Computed values

compound, symmetry, case, method, remark, result
amorphous In-Ga-Zn oxide (In:Ga:Zn = 2:1:3), -, "O atom (bonded to 1 In, 2 Ga and 1 Zn at 1.83 to 2.30 Å), defect-free, quenched sample 1", r²SCAN, such values missed their lab check; a learned potential made the glass, ¹⁷O quadrupole coupling constant (C_Q) 3.56 MHz; quadrupolar asymmetry parameter η_Q 0.74
EtCOOH adsorbed on α-cristobalite SiO2(101) with 4.9 single silanols per nm², -, 0.61 intact molecules per nm², r2SCAN+rVV10, this method missed its lab check, adsorption energy E_ads (negative = exothermic) -0.99 eV
"layered hexagonal GaN, held flat", -, epitaxially strained to the (0001) plane of the wurtzite phase at +1% biaxial strain, r²SCAN, not checked against measurements, a lattice parameter 3.216 Å; c-axis lattice parameter 5.002 Å
Ir(111)-(2×2) with 0.25 ML of O in fcc sites, -, "surface Ir atom (bonded to 9 Ir, and to S of the adsorbate; 1.2 Å below the adsorbate-free surface's top heavy atom) beside adsorbed atomic S, adsorbate coverage of 0.98 per nm²", r2SCAN on r2SCAN+rVV10 geometries, -, "Q_Bader of Ir (ground state) 0.02 e; QTAIM charge of Ir in the presence of the core hole, including the hole's charge -0.14 e"
amorphous indium gallium oxide with an atomic In:Ga ratio of 2:1, -, "In atom (bonded to 6 O; 2.69 Å from the defect) at interstitial H (charge +1; as a hydroxyl; nearest metals Ga at 2.5 Å, Ga at 2.6 Å, In at 2.7 Å, In at 2.8 Å and In at 2.9 Å)", r²SCAN, "such values missed their lab check, which had only other elements; a learned potential made the glass", ¹¹⁵In C_Q 271 MHz; quadrupolar asymmetry parameter η_Q 0.47
bare Ru(0001) slab, -, "reaction Ru(acac)2(CO)2 → Ru(acac)(CO)2* + acac* (Ru(acac)2(CO)2 = bis(acetylacetonato)dicarbonylruthenium), 1.57 nm² slab cell, gas phase at 10 Pa", transition-state theory on r2SCAN+rVV10, "this method missed its lab check on sticking probabilities; a higher saddle may lie on the way; crowded by its periodic images; the adsorbed molecule has a nearly broken bond; the product can fall back, so it assumes a further step that takes 1 s; with estimated vibrations", "log10 of net reaction events per site per second at 150 °C, disregarding competing reactions 1.3; log10 of net reaction events per site per second at 250 °C, disregarding competing reactions 1.3; log10 of net reaction events per site per second at 350 °C, disregarding competing reactions 1.3; log10 of net reaction events per site per second at 450 °C, disregarding competing reactions 1.3"
Al2SiO5 in the amorphous state, -, "reaction Al-O + H2O → Al-OH + H-O of one molecule with one Al-O bond, min. found across such bonds", r2SCAN on r2SCAN+rVV10 geometries, the same calculation in r2SCAN+rVV10 missed its lab check on reaction energies; a learned potential made the glass; the search is unsure in glasses with a metal; the attacked bond doesn't fully break, energy of the product minus that of the free molecule plus the empty glass -1.63 eV
"amorphous MoO3 slab with a surface OH density of 4.1 per nm², modeling the native oxide on molybdenum", -, "reaction OH* + Hacac → acac* + H2O (Hacac = acetylacetone (enol)), 1.46 nm² of surface per supercell", HSE06-D3(BJ)//r2SCAN+rVV10, r2SCAN+rVV10 missed its lab check on barriers; a structure isn't fully relaxed; one patch of a glass that a learned potential made, energy barrier with respect to the adsorbed state 0.17 eV
gas-phase dissociative electron attachment e⁻ + CuF(vtms) → CuF⁻ + SiMe3(vinyl), -, vtms: vinyltrimethylsilane, PBE0-D3(BJ)//ωB97X-D3(BJ), not checked against measurements, thermochemical threshold at 0 K 0.73 eV
sapphire (Al2O3), -, "complex formed by the O vacancy and substitutional N on the O site, charge +3, atom: Al with 3 O at 1.75 to 1.76 Å and 1 N at 1.80 Å, 1.8 Å from the defect", r²SCAN, -, QTAIM atomic charge of Al in the ground state 2.46 e; change in Al Bader charge relative to the perfect crystal -0.05 e
"In-Ga-Zn oxide (amorphous, 10:1:1 metal atomic ratio)", -, "O atom (bonded to 4 In; 2.97 Å from the defect) at an O vacancy holding one H (charge +1; as H on metal; the missing O was bonded to 4 In; nearest metals In at 2.1 Å, In at 2.2 Å, In at 2.3 Å, In at 2.6 Å and In at 3.5 Å)", LAK on r2SCAN geometries, such values missed their lab check; a learned potential made the glass, ¹⁷O quadrupole coupling constant (C_Q) 1.93 MHz
hydroxylated MgO(111) substrate with 13.1 × 10¹⁴ bridging OH groups/cm², -, "C atom (in C2F3O2; bonded to 3 F and C) of the adsorbed product of the step OH* + CF3COOH → O2CCF3* + H2O, adsorbate coverage of 1.09 per nm²", r2SCAN on r2SCAN+rVV10 geometries, the product may have lower forms, Q_Bader of C (ground state) 1.81 e
bare Mo(110) slab, -, "ethanethiol adsorbed, 1.12 nm² of surface per supercell", optB88-vdW//r2SCAN+rVV10, not checked against measurements, non-dissociative adsorption energy (negative if bound) -1.69 eV
baddeleyite-type HfO2, -, "complex formed by H at an interstitial site and H at an interstitial site, charge 0, atom: Hf with 2 H at 2.03 to 2.09 Å and 7 O at 2.07 to 2.25 Å, 2.0 Å from the defect", r²SCAN, -, QTAIM atomic charge of Hf in the ground state 2.63 e; change in Hf Bader charge relative to the perfect crystal -0.02 e
AlFI* on Al/Rh-terminated RhAl(110), -, -, RPBE//rev-vdW-DF2, "the same calculation in rev-vdW-DF2 missed its lab check; a pose with a barely broken bond is lower; some starts fell apart, so it may be short-lived", "energy of formation from Al(s), HF(g), HI(g) and H2(g) -3.49 eV"
the reaction Al(C2H5)2(Cp)* → Al(C2H5)2* + (Cp)* on Al-terminated θ-CuAl2(001), -, -, r2SCAN+rVV10//rev-vdW-DF2, this method puts whole depositions too far uphill, Δ_rE for separately adsorbed species -0.22 eV
Ni3Si, Pm-3m, "B migration by the interstitial mechanism, under 1 bar each of B2H6 and H2, as if the solution stayed dilute and no compound formed", RPBE + harmonic transition-state theory on rescaled r2SCAN geometries and vibrations, not checked against measurements, log10 permeability in atoms/(m·s) at 100 °C 0.5
reaction RuOI2(g) + e⁻ → RuOI⁺(g) + I⁻(g) + e⁻, -, -, CCSD(T)//ωB97X-D3(BJ), not checked against measurements; some of this molecule's thresholds have a large triples correction; a ground state's spin is unsure, thermochemical threshold at 0 K 8.42 eV
AlH3 adsorbed on Al/Ni-terminated NiAl(110), -, -, RPBE//rev-vdW-DF2, the same calculation in rev-vdW-DF2 missed its lab check, E_ads (negative if bound) -1.62 eV; ΔE_f vs. Al(s) and H2(g) -0.32 eV
isolated system of one neutral manganese atom and one neutral zirconium atom, -, "for the lowest state found, signed by the polarity of the zirconium end", scalar-relativistic r2SCAN, -, electric dipole moment μ(r = 1.2 Å) 1.46 D; electric dipole moment μ(r = 1.3 Å) 1.56 D; electric dipole moment μ(r = 1.4 Å) 1.57 D; electric dipole moment μ(r = 1.5 Å) 1.55 D; electric dipole moment μ(r = 1.6 Å) 1.59 D; electric dipole moment μ(r = 1.8 Å) 1.12 D
fifth intermediate in the aqueous cleavage of the Si-N bond of Si(NH2)2F-N(SiH3)2 (a cluster model of silicon nitride) by acid hydrolysis with H3O⁺, -, "3 further explicit waters, etchant at 1 mol/L, associative path; at this point: adduct", B3LYP-D4/C-PCM, -, Si–N(leaving group) distance 1.997 Å
an isolated pair of neutral Cl and Re atoms, -, "lowest electronic state found, relative to the separate atoms", scalar-relativistic ωB97M-V, not checked against measurements, E_int at R = 0.7 Å 566.7 eV; E_int at R = 0.8 Å 344.6 eV; E_int at R = 0.9 Å 211.7 eV
dissociation of adsorbed cyclo[CH(SiCl)CHCHCHCH] into cyclo[CH(Si)CHCHCHCH]* and Cl* on Co/Si-terminated CoSi2(110), -, -, harmonic transition-state theory on RPBE//rev-vdW-DF2, -, "200 °C forward rate constant, log10(k/s⁻¹) 11.3; 300 °C forward rate constant, log10(k/s⁻¹) 11.9; 400 °C forward rate constant, log10(k/s⁻¹) 12.3; log10 of the site-normalized backward rate constant in s⁻¹ at unit coverages, 300 °C 7.7"
gaseous ScF, -, name: scandium monofluoride, B2GP-PLYP-D3(BJ)//ωB97X-D3(BJ), -, "singlet–triplet splitting ΔE_ST (triplet minus singlet, no ZPE) 0.18 eV"